Computed values

amorphous InGaZnO4 of low density (5.53 g/cm³), O atom (bonded to 3 In; 2.78 Å from the defect) at an O vacancy holding one H (charge -1; as H on metal; the missing O was bonded to 3 In and 1 Ga; nearest metals Ga at 1.9 Å, In at 2.6 Å, In at 2.7 Å, In at 3.1 Å and Ga at 3.2 Å) / DFT-r2SCAN (remark: not checked against measurements; a learned potential made the glass; metals trap two of the electrons, and in HSE06 such forms are almost never as stable as charge +1; includes a lasting rearrangement of the glass; without the cell's charged background, about 0.2 eV higher per unit of positive charge; with the core hole its sign may differ) / O 1s binding energy shift in the initial-state approximation, relative to the O mean in the pristine film -0.18 eV / initial-state contribution to the O 1s binding energy shift, referenced to the same atom with no defect present 0.07 eV
tetragonal (P42/nmc) Hf0.5Zr0.5O2 with Y on 12.5% of the cation sites and Ta on 12.5% of the cation sites, stress-free, one quasi-random Hf12Zr12Y4Ta4O64 cell / r2SCAN+rVV10 (remark: not checked against measurements) / shortest pseudocubic lattice parameter 5.095 Å / pseudocubic lattice parameter b_pc, with a_pc ≤ b_pc ≤ c_pc 5.106 Å / maximum pseudocubic lattice parameter 5.185 Å
Al2MgO4 spinel, substitutional arsenic on the aluminum site (As_Al) / DFT-HSE06 (remark: the host's gap may be too narrow) / transition level (0/2+) above E_v 3.68 eV / transition level (0/2+) below E_c 3.51 eV / transition level (2-/0) above E_v 6.03 eV / transition level (2-/0) below E_c 1.15 eV / transition level (4-/2-) above E_v 6.68 eV / transition level (4-/2-) below E_c 0.50 eV
amorphous ternary oxide containing indium and gallium in a mole ratio of 1 to 5, In atom (bonded to 5 O; 3.50 Å from the defect) at an O vacancy holding one H (charge -1; as H on metal; the missing O was bonded to 3 Ga; nearest metals Ga at 1.9 Å, Ga at 2.0 Å, Ga at 2.6 Å, Ga at 3.2 Å and Ga at 3.4 Å) / DFT-r2SCAN (remark: such values missed their lab check, which had only other elements; a learned potential made the glass; metals trap two of the electrons, and in HSE06 such forms are almost never as stable as charge +1) / nuclear quadrupole interaction constant C_Q(¹¹⁵In) -275 MHz / quadrupolar asymmetry parameter η_Q 0.77
MgO, substitutional gold on the magnesium site (Au_Mg) / DD-RSH-CAM (remark: spin-orbit coupling matters here, and is left out; less sure for a partly filled d or f shell; the host's gap may be too wide; this method missed its lab check) / triple donor level (2+/3+) above E_v 1.87 eV / triple donor level (2+/3+) below E_c 6.65 eV / double donor level (1+/2+) above E_v 2.35 eV / double donor level (1+/2+) below E_c 6.18 eV / donor level (0/1+) above E_v 3.58 eV / donor level (0/1+) below E_c 4.94 eV
Ru(Me-amd)2(CO)2 adsorbed on Ru(10-15), Me-amd: N,N'-dimethylacetamidinate / rev-vdW-DF2 (remark: some starts fell apart, so it may be short-lived) / zero-point energy change on adsorption (ΔZPE) 0.01 eV / q_Bader(ads) -1.19 e / Δφ on adsorption at 1.69 nm² per adsorbate -0.75 eV / harmonic ν_max of the adsorbate 3060 1/cm
electron-impact ion-pair formation from gas-phase FeBr2(CO) giving FeBr(CO)⁺ and Br⁻ / PBE0-D3(BJ)//ωB97X-D3(BJ) (remark: not checked against measurements) / 0 K thermochemical threshold energy 7.85 eV
aqueous Si–Ge oxidation reaction between H2O2 and the SiH2F–GeH3 molecular cluster model of SiGe, 3 more waters included explicitly, 1 mol dm⁻³ etchant, oxidation proceeds stepwise / PBE0-D3(BJ)/SMD//B3LYP-D4 (remark: this method missed its lab check; the change with temperature is unreliable; ωB97M-V's barriers for Ge and SiGe are far above those from measured etch rates) / log10 of the pseudo-first-order Eyring rate constant per bond in s⁻¹ at 80 °C and 1 mol/L etchant 1.4
amorphous SiO2 with 4.1 Si-CH3 per nm², C atom (in a molecule with no bond to the surface; bonded to 3 F and C) of intact adsorbed CF3COOH, coverage 0.69 per nm² / HSE06 ΔSCF on r2SCAN+rVV10 geometries (remark: not checked against measurements; one small patch, and a learned potential made the glass) / C 1s XPS chemical shift referenced to the C atom bonded to C and 3 F in the free CF3COOH molecule -1.32 eV
the aqueous equilibrium [CeF5]²⁻ + F⁻ ⇌ [CeF6]³⁻ / ωB97M-V/C-PCM//B3LYP-D4 with no outer waters (remark: the same calculation in ωB97M-V/SMD missed its lab check) / log₁₀ K_bind (25 °C) 9.4
Si, defect pair of a substitutional aluminum atom and a substitutional gold atom (Al_Si–Au_Si), spin state with total moment 1 μB for defect charge +1 and 2 μB for defect charge 0 / DD-r2SCAN (remark: the spin is unsure) / mass-weighted lattice relaxation ΔQ between the +1 and 0 charge states 1.48 amu^½ Å / largest atomic displacement between the +1 and 0 charge states 0.07 Å
SiI3N(CH3)2 adsorbed on Si-terminated NbSi2(10-12) / detailed balance with unit sticking on r2SCAN+rVV10//rev-vdW-DF2 (remark: the same calculation in rev-vdW-DF2 missed its lab check on binding energies) / log10 of the thermal desorption rate constant k_des in s⁻¹ at 200 °C 8.8 / log10 of the thermal desorption rate constant k_des in s⁻¹ at 300 °C 10.5 / log10 of the thermal desorption rate constant k_des in s⁻¹ at 400 °C 11.7
Si adatom on bare AlN(10-10) / rev-vdW-DF2 (remark: not checked against measurements) / E_ad, free-atom reference (negative for exothermic adsorption) -3.414 eV
the gas-phase dissociation HfF(NH2)⁺ → Hf(NH2)⁺ + F / ωB97M-V//ωB97X-D3(BJ) (remark: not checked against measurements; spin-contaminated) / E_diss at 0 K 6.09 eV
4H-polytype SiC(0001) otherwise covered by H, reaction PH2* → PH* + H* (decomposition of an adsorbed fragment; the group's H moves to a surface Si atom that is two bonds from its site) at two neighbouring top atoms (Si-PH2 and bare Si), 0.98 nm² surface cell / r2SCAN+rVV10 / interatomic distance of the newly created H-Si bond in the reaction product 1.49 Å
amorphous In-Ga-Zn oxide (In:Ga:Zn = 3:1:2), O atom (bonded to 2 In and 2 Zn; to 2 In and 1 Zn without the defect; 3.93 Å from the defect) at interstitial H (charge +1; as a hydroxyl; nearest metals Zn at 2.3 Å, Zn at 2.3 Å, In at 2.6 Å, In at 2.9 Å and In at 3.0 Å) / DFT-r2SCAN (remark: not checked against measurements; a learned potential made the glass; without the cell's charged background, about 0.2 eV higher per unit of positive charge; with the core hole its sign may differ) / O 1s binding energy shift in the initial-state approximation, relative to the O mean in the pristine film 0.42 eV / initial-state contribution to the O 1s binding energy shift, referenced to the same atom with no defect present 0.39 eV
AlH(CH3)2Cl* → Al(CH3)2Cl* + H* on Al/Co-terminated CoAl(110) / RPBE//rev-vdW-DF2 (remark: the barrier may be too low, as DFT didn't follow the whole path) / activation barrier relative to the adsorbed reactant 0.30 eV
argutite (GeO2), germanium vacancy defect (Vac_Ge), lowest formation energy configuration for each q / DFT-r2SCAN (remark: the same atoms are lower as another defect; a doubtful state; the supercell may bias an open shell's anisotropy; not checked against measurements) / lowest principal value of the force dipole tensor at defect charge q = 0 (positive when it dilates the crystal) 5.4 eV / intermediate principal elastic dipole component, charge 0 (sign convention: positive = expansive) 6.6 eV / maximum eigenvalue of the elastic dipole tensor P_ij for q = 0 (positive = expansive) 22.8 eV
a fault with a vector of about [0.44 -0.38 0.5], which began as the Al-rich antiphase boundary on (2 1 0) with displacement vector 1/2[1 -1 1] in CsCl-type RhAl / LAK + Landauer transport (remark: the same calculation in r2SCAN missed its lab check on pure metals' clean boundaries; it slid to another displacement vector as it relaxed) / specific resistance 1.81 fΩ m² / electron reflection coefficient R (mean) 43.3 % / Landauer–Büttiker conductance per unit area 0.2392 ×10¹⁵ S/m²
gas-phase reaction Sn(tBu)(NMe2)3 + HF → Sn(tBu)F(NMe2)2 + HNMe2 / ωB97M(2)//PBE0-D3(BJ) (remark: not checked against measurements; the reactants first form a complex; the barrier from the reactants' complex may be much higher) / Δ‡H (one step, 298 K, from separated reactants) -60.3 kJ/mol
clean InP(110) with adsorbed H2O2, coverage 0.68 × 10¹⁴ cm⁻², molecular state / ωB97M-V//r2SCAN+rVV10 (remark: the same calculation in r2SCAN+rVV10 missed its lab check; at best metastable, as a reacted form is lower in r2SCAN+rVV10) / E_ads (negative for stable adsorption) -0.89 eV
Hf-substituted SnO2 (P42/mnm, Sn-site dopant fraction x = 4.17%, N_Hf = 1.1×10²¹ cm⁻³), periodically repeated neutral dopants, lattice constants fixed at the undoped r2SCAN values, no SOC / TASK on r2SCAN geometries (remark: not checked against measurements) / rms electron–defect scattering matrix element of the dopant multiplied by supercell volume Ω, for q = 0.65 Å⁻¹ at 1.50 eV from the conduction band edge 68 eV Å³
ZrO2 (polar orthorhombic Pca2₁) doped with Sr on 3.12% of the cation sublattice and charge-balanced by vacancies on 1.56% of O sites, (111) film, biaxial strain ε = +2%, one quasi-random cation arrangement in a Zr31SrO63 cell / DFT-r2SCAN (remark: not checked against measurements) / a 5.343 Å / lattice constant b 5.118 Å / c-axis lattice parameter 5.152 Å
NiCl2(10-14) facet, reaction Ni(SCH3)* + Cl* → Ni vacancy + NiCl(SCH3)(g) at a top Ni atom (originally bonded to 5 Cl), 1.44 nm² surface cell / r2SCAN+rVV10 (remark: not checked against measurements) / etch product desorption energy 3.71 eV
amorphous ternary oxide containing gallium and zinc in a mole ratio of 1 to 1, O atom (bonded to 2 Ga and 1 Zn; 3.73 Å from the defect) at an O vacancy holding one H (charge -1; as H on metal; the missing O was bonded to 2 Ga and 1 Zn; nearest metals Ga at 1.9 Å, Zn at 1.9 Å, Ga at 2.4 Å, Zn at 3.2 Å and Ga at 3.3 Å) / DFT-r2SCAN (remark: such values missed their lab check; a learned potential made the glass; metals trap two of the electrons, and in HSE06 such forms are almost never as stable as charge +1) / C_Q (e²qQ/h) of ¹⁷O 5.73 MHz / quadrupolar asymmetry parameter η_Q 0.36
chlorine substituting for aluminum at the Σ3 (112)[1-10] symmetric tilt grain boundary in L1_2 Al3Sc, ground-state solute position, one solute per 1.64 nm² of boundary / DFT-r2SCAN / solute-to-nearest-Sc distance for the Cl solute 2.65 Å / solute-to-nearest-Al distance for the Cl solute 2.77 Å / Bader partial charge of the Cl impurity atom -0.94 e / site volume of the Cl solute from Voronoi tessellation 19.6 Å³
amorphous phase of In-Ga-Zn-O with 1:3:6 cation stoichiometry, Zn atom (bonded to 4 O; 3.80 Å from the defect) at an O vacancy holding two H (charge +2; as one H on metal and a hydroxyl; the missing O was bonded to 1 In, 1 Ga and 2 Zn; nearest metals Ga at 1.9 Å, Zn at 2.0 Å, Zn at 2.2 Å, In at 3.1 Å and Ga at 3.5 Å) / HSE06 on r2SCAN geometries (remark: such values missed their lab check; a learned potential made the glass; the sign means little, as η is near 1) / ⁶⁷Zn C_Q 14.0 MHz
bare (0001) face of alpha-phase Al2O3, reaction AlCl3* + PMe3(g) → AlCl3(PMe3)* at a top Al atom (originally bonded to 3 O), 1.37 nm² surface cell / r2SCAN+rVV10 (remark: not checked against measurements; a state may be metastable) / ligand uptake energy (negative = exothermic) 1.08 eV
stack of α-In2Se3 (fourfold side down), α-In2Se3 (fourfold side down) and α-In2Se3 (fourfold side up) (bottom to top) in AbBcA CaAbC BaCcB stacking, stacking written from the bottom layer up, anion sites capitalized / r2SCAN+rVV10 (remark: not checked against measurements; rough, as the gap is nearly or fully closed) / Δz between the facing atomic planes of layers 1 and 2 (bottom layer = 1) 3.139 Å / Δz between the facing atomic planes of layers 2 and 3 (bottom layer = 1) 3.061 Å
reaction TiBr* + H* → Ti* + HBr* on Al-terminated γ-TiAl(110) / harmonic transition-state theory on r2SCAN+rVV10//rev-vdW-DF2 (remark: the same calculation in rev-vdW-DF2 missed its lab check on barriers; the energy of spin polarization is rev-vdW-DF2's; only an estimate, as no saddle converged; the slab's lower magnetic state isn't used) / log10 of the forward rate constant in s⁻¹ at 200 °C, per site at unit coverages -16.6 / log10 of the forward rate constant in s⁻¹ at 300 °C, per site at unit coverages -11.4 / log10 of the forward rate constant in s⁻¹ at 400 °C, per site at unit coverages -7.7 / log10 k_b (s⁻¹ per site, unit coverages) at 300 °C 12.1
CH3CH2CH2CH3 adspecies on the Si termination of CoSi2(111) / detailed balance with unit sticking on optB88-vdW//rev-vdW-DF2 (remark: the same calculation in rev-vdW-DF2 missed its lab check on binding energies) / log10 of the thermal desorption rate constant k_des in s⁻¹ at 200 °C 11.2 / log10 of the thermal desorption rate constant k_des in s⁻¹ at 300 °C 11.9 / log10 of the thermal desorption rate constant k_des in s⁻¹ at 400 °C 12.3
amorphous phase of In-Ga-Zn-O with 2:2:1 cation stoichiometry, O atom (bonded to 2 In and 1 Ga at 1.85 to 2.19 Å), quenched, defect-free, sample ID 2 / LAK on r2SCAN geometries (remark: such values missed their lab check; a learned potential made the glass) / C_Q (e²qQ/h) of ¹⁷O 2.90 MHz